DFT results

Sc$_{3}$NiGa$_{3}$Si$_{2}$ (P$\bar{6}$2m)
functional: DFT-r2SCAN
a: 6.539 Å
length of lattice vector c: 3.937 Å
mass density: 5.227 g/cc
average nearest-neighbor distance ⟨d$_{NN}$⟩: 2.573 Å